GGA-PBEsol predicts that polar Pca2₁ Hf0.5Zr0.5O2 with cation-site fractions of 6.25% Al and 6.25% P (stress-free, one quasi-random Hf14Zr14Al2P2O64 cell, single domain, axis 1 the long one and 3 along the polarization as counted from fluorite) (remark: not checked against measurements) has an elastic stiffness constant C11 of 297 GPa, an elastic stiffness constant C22 of 316 GPa, an elastic stiffness constant C33 of 322 GPa, an elastic stiffness constant C23 of 129 GPa, an elastic stiffness constant C13 of 107 GPa and an elastic stiffness constant C12 of 116 GPa.
GGA-PBEsol gives w-Zn0.67Mg0.33O with 12.5% Sc and 6.25% compensating vacancies on the cation sublattice (stress-free, one quasi-random Zn23Mg16Sc6O48 cell, single domain) (remark: not checked against measurements) an elastic stiffness constant C11 of 160 GPa, an elastic stiffness constant C12 of 100 GPa, an elastic stiffness constant C13 of 83 GPa, an elastic stiffness constant C33 of 89 GPa and an elastic stiffness constant C44 of 43 GPa.
LDA gives polar orthorhombic (Pca21) HfO2 with Lu on 6.25% of the cation sites and compensating vacancies on 1.56% of the O sites ((111) film at 0% biaxial strain, one quasi-random Hf30Lu2O63 cell, single domain, axis 1 the long one and 3 along the polarization as counted from fluorite) (remark: not checked against measurements) an elastic stiffness constant C11 of 412 GPa, an elastic stiffness constant C22 of 403 GPa, an elastic stiffness constant C33 of 398 GPa, an elastic stiffness constant C23 of 139 GPa, an elastic stiffness constant C13 of 135 GPa and an elastic stiffness constant C12 of 169 GPa.
r²SCAN+rVV10 predicts that polar orthorhombic (Pca21) Hf0.5Zr0.5O2 with Sr on 6.25% of the cation sites and Nb on 12.5% of the cation sites (stress-free, one quasi-random Hf13Zr13Nb4Sr2O64 cell, single domain, axis 1 the long one and 3 along the polarization as counted from fluorite) (remark: not checked against measurements) has an elastic stiffness constant C11 of 322 GPa, an elastic stiffness constant C22 of 364 GPa, an elastic stiffness constant C33 of 380 GPa, an elastic stiffness constant C23 of 128 GPa, an elastic stiffness constant C13 of 104 GPa and an elastic stiffness constant C12 of 126 GPa.
LDA gives polar o-phase HfO2 (Pca2_1) doped with Mg on 3.12% of cation sites, with 1.56% of the O sites vacant for charge compensation and a further 3.12% vacant uncompensated (stress-free, one quasi-random Hf31MgO61 cell, single domain, axis 1 the long one and 3 along the polarization as counted from fluorite) (remark: not checked against measurements) an elastic stiffness constant C11 of 395 GPa, an elastic stiffness constant C22 of 386 GPa, an elastic stiffness constant C33 of 375 GPa, an elastic stiffness constant C23 of 134 GPa, an elastic stiffness constant C13 of 130 GPa and an elastic stiffness constant C12 of 162 GPa.
r²SCAN+rVV10 predicts that polar orthorhombic (Pca21) ZrO2 with Tb on 12.5% of the cation sites and compensating vacancies on 3.12% of the O sites (stress-free, one quasi-random Zr28Tb4O62 cell, single domain, axis 1 the long one and 3 along the polarization as counted from fluorite) (remark: not checked against measurements; a more distorted form of the stress-free polar phase is lower) has an elastic stiffness constant C11 of 336 GPa, an elastic stiffness constant C22 of 362 GPa, an elastic stiffness constant C33 of 374 GPa, an elastic stiffness constant C23 of 134 GPa, an elastic stiffness constant C13 of 120 GPa and an elastic stiffness constant C12 of 144 GPa.
GGA-PBEsol predicts that polar Pca2₁ Hf0.5Zr0.5O2 with cation-site fractions of 12.5% Sc and 6.25% W (stress-free, one quasi-random Hf13Zr13Sc4W2O64 cell, single domain, axis 1 the long one and 3 along the polarization as counted from fluorite) (remark: not checked against measurements) has an elastic stiffness constant C11 of 324 GPa, an elastic stiffness constant C22 of 359 GPa, an elastic stiffness constant C33 of 359 GPa, an elastic stiffness constant C23 of 117 GPa, an elastic stiffness constant C13 of 94 GPa and an elastic stiffness constant C12 of 122 GPa.
LDA gives wurtzite ZnO with Ca on 25% of the cation sites ((0001) film at +3% biaxial strain, one quasi-random Zn36Ca12O48 cell, single domain) (remark: not checked against measurements) an elastic stiffness constant C11 of 179 GPa, an elastic stiffness constant C12 of 113 GPa, an elastic stiffness constant C13 of 99 GPa, an elastic stiffness constant C33 of 124 GPa and an elastic stiffness constant C44 of 44 GPa.
LDA predicts that wurtzite ZnO with Na on 25% of the cation sites and Al on 25% of the cation sites (stress-free, one quasi-random Zn24Na12Al12O48 cell, single domain) (remark: not checked against measurements) has an elastic stiffness constant C11 of 165 GPa, an elastic stiffness constant C12 of 96 GPa, an elastic stiffness constant C13 of 87 GPa, an elastic stiffness constant C33 of 161 GPa and an elastic stiffness constant C44 of 37 GPa.
HSE predicts that polar orthorhombic (Pca21) HfO2 with La on 12.5% of the cation sites and compensating vacancies on 3.12% of the O sites, with the dopants filling adjacent cation planes in turn, normal to the polar phase's a axis (stress-free, Hf28La4O62 cell, single domain, axis 1 the long one and 3 along the polarization as counted from fluorite) (remark: not checked against measurements) has an elastic stiffness constant C11 of 338 GPa, an elastic stiffness constant C22 of 379 GPa, an elastic stiffness constant C33 of 373 GPa, an elastic stiffness constant C23 of 129 GPa, an elastic stiffness constant C13 of 108 GPa and an elastic stiffness constant C12 of 136 GPa.
r²SCAN predicts that wz-GaN:Be,Ge with 4.17% Be and 4.17% Ge as percentages of all cation sites (stress-free, one quasi-random Ga44Be2Ge2N48 cell, single domain) (remark: not checked against measurements) has an elastic stiffness constant C11 of 363 GPa, an elastic stiffness constant C12 of 130 GPa, an elastic stiffness constant C13 of 93 GPa, an elastic stiffness constant C33 of 399 GPa and an elastic stiffness constant C44 of 99 GPa.
LDA gives Pca21 ZrO2 with S replacing 1.56% of the anions (stress-free, Zr32O63S cell, single domain, axis 1 the long one and 3 along the polarization as counted from fluorite) (remark: not checked against measurements) an elastic stiffness constant C11 of 395 GPa, an elastic stiffness constant C22 of 378 GPa, an elastic stiffness constant C33 of 354 GPa, an elastic stiffness constant C23 of 131 GPa, an elastic stiffness constant C13 of 124 GPa and an elastic stiffness constant C12 of 168 GPa.